hexagonal CsRbAuH₃ (P6₃/mmc); DFT (r2SCAN); unsigned quadrupole coupling constant (QCC) of Rb 4.21 MHz; highest Rb NQR frequency 2.10 MHz; main component Vzz of the EFG tensor at H 0.90 ×10²¹ V/m²; asymmetry parameter of the electric field gradient at H 0.17; unsigned quadrupole coupling constant (QCC) of H 0.062 MHz; highest H NQR frequency 0.049 MHz
orthorhombic SrCaHgAs₂ (Cmc2₁); r2SCAN+rVV10; unsigned quadrupole coupling constant (QCC) of Ca 1.13 MHz; highest Ca NQR frequency 0.242 MHz
rhombohedral Cs₄BeSb₂ (R3̄m); r2SCAN+rVV10; unsigned quadrupole coupling constant (QCC) of Sb 50.3 MHz; highest Sb NQR frequency 15.1 MHz
KNa2SbF6 (R3); DFT (r2SCAN); unsigned quadrupole coupling constant (QCC) of Sb 308 MHz; highest Sb NQR frequency 92.3 MHz
monoclinic La₈CoGa₂ (C2/m); DFT (r2SCAN); unsigned quadrupole coupling constant (QCC) of Ga 12.4 MHz; highest Ga NQR frequency 6.62 MHz
rhombohedral PtBi₂S (R3̄m); DFT (r2SCAN); unsigned quadrupole coupling constant (QCC) of S 2.14 MHz; highest S NQR frequency 1.07 MHz
orthorhombic La₂GaSbO₇ (Imma); DFT (r2SCAN); unsigned quadrupole coupling constant (QCC) of Sb 166 MHz; highest Sb NQR frequency 49.3 MHz
orthorhombic BaZnMnSe₃ (Cmcm); r2SCAN+rVV10; unsigned quadrupole coupling constant (QCC) of Zn 7.70 MHz; highest Zn NQR frequency 2.20 MHz; main component Vzz of the EFG tensor at Mn 0.79 ×10²¹ V/m²; asymmetry parameter of the electric field gradient at Mn 0.05; unsigned quadrupole coupling constant (QCC) of Mn 6.28 MHz; highest Mn NQR frequency 1.88 MHz
tetragonal CaRu₂Si₂ (I4/mmm); DFT (r2SCAN); unsigned quadrupole coupling constant (QCC) of Ru 107 MHz; highest Ru NQR frequency 32.2 MHz; main component Vzz of the EFG tensor at Si 2.69 ×10²¹ V/m²; asymmetry parameter of the electric field gradient at Si 0.00
ScNbC2 (P63/mmc); DFT (r2SCAN); unsigned quadrupole coupling constant (QCC) of Nb 23.0 MHz; highest Nb NQR frequency 3.84 MHz; main component Vzz of the EFG tensor at C 1.48 ×10²¹ V/m²; asymmetry parameter of the electric field gradient at C 0.00
trigonal NaNiInCl₆ (P3̄1c); r2SCAN+U; unsigned quadrupole coupling constant (QCC) of Ni 0.469 MHz; highest Ni NQR frequency 0.234 MHz; main component Vzz of the EFG tensor at In 1.53 ×10²¹ V/m²; asymmetry parameter of the electric field gradient at In 0.00; unsigned quadrupole coupling constant (QCC) of In 28.6 MHz; highest In NQR frequency 4.76 MHz
tetragonal ordered Zr₀.₅Ti₀.₅Pd₃ (P4/mmm); DFT (r2SCAN); unsigned quadrupole coupling constant (QCC) of Ti 5.55 MHz; highest Ti NQR frequency 1.19 MHz
EuZnPH (P63mc); DFT (r2SCAN); unsigned quadrupole coupling constant (QCC) of Zn 1.56 MHz; highest Zn NQR frequency 0.468 MHz; main component Vzz of the EFG tensor at P -4.46 ×10²¹ V/m²; asymmetry parameter of the electric field gradient at P 0.00; main component Vzz of the EFG tensor at H 0.37 ×10²¹ V/m²; asymmetry parameter of the electric field gradient at H 0.00
monoclinic GeN₂I₂ (C2/m); r2SCAN+rVV10; unsigned quadrupole coupling constant (QCC) of N 5.68 MHz; highest N NQR frequency 4.27 MHz; main component Vzz of the EFG tensor at I 1.11 ×10²¹ V/m²; asymmetry parameter of the electric field gradient at I 0.16; unsigned quadrupole coupling constant (QCC) of I 18.4 MHz; highest I NQR frequency 5.49 MHz
tetragonal Hf₅MnSb₂ (I4/mcm); DFT (r2SCAN); unsigned quadrupole coupling constant (QCC) of Sb 190 MHz; highest Sb NQR frequency 51.6 MHz
tetragonal ZrMnNiAl₅ (I4mm); DFT (r2SCAN); unsigned quadrupole coupling constant (QCC) of Mn 10.9 MHz; highest Mn NQR frequency 3.27 MHz; main component Vzz of the EFG tensor at Ni 1.13 ×10²¹ V/m²; asymmetry parameter of the electric field gradient at Ni 0.00; unsigned quadrupole coupling constant (QCC) of Ni 4.43 MHz; highest Ni NQR frequency 2.21 MHz
monoclinic Hf₂TiNiPd₃As₄ (Pm); DFT (r2SCAN); unsigned quadrupole coupling constant (QCC) of Ni 7.60 MHz; highest Ni NQR frequency 4.02 MHz
TmOI (P4/nmm); r2SCAN+rVV10; unsigned quadrupole coupling constant (QCC) of I 85.6 MHz; highest I NQR frequency 25.7 MHz
rhombohedral Ba₂AgO₂Br (R3̄m); r2SCAN+rVV10; unsigned quadrupole coupling constant (QCC) of Br 18.1 MHz; highest Br NQR frequency 9.07 MHz
Rb2Co(H2P2O7)2·2H2O (P-1); r2SCAN+U; unsigned quadrupole coupling constant (QCC) of Co 92.8 MHz; highest Co NQR frequency 18.1 MHz
rhombohedral Ti₆GaC (R3̄); DFT (r2SCAN); unsigned quadrupole coupling constant (QCC) of Ga 8.62 MHz; highest Ga NQR frequency 4.31 MHz; main component Vzz of the EFG tensor at C 0.13 ×10²¹ V/m²; asymmetry parameter of the electric field gradient at C 0.00
Y3Co2Cu (P4/mmm); DFT (r2SCAN); unsigned quadrupole coupling constant (QCC) of Cu 13.6 MHz; highest Cu NQR frequency 6.80 MHz
tetragonal Zr₂IrPdCu₂Al₂ (P4̄m2); DFT (r2SCAN); unsigned quadrupole coupling constant (QCC) of Pd 18.9 MHz; highest Pd NQR frequency 5.66 MHz; main component Vzz of the EFG tensor at Al 0.27 ×10²¹ V/m²; asymmetry parameter of the electric field gradient at Al 0.68; unsigned quadrupole coupling constant (QCC) of Al 0.956 MHz; highest Al NQR frequency 0.267 MHz
LaMgSi (Pnma); DFT (r2SCAN); unsigned quadrupole coupling constant (QCC) of Mg 3.27 MHz; highest Mg NQR frequency 0.905 MHz; main component Vzz of the EFG tensor at Si 3.08 ×10²¹ V/m²; asymmetry parameter of the electric field gradient at Si 0.22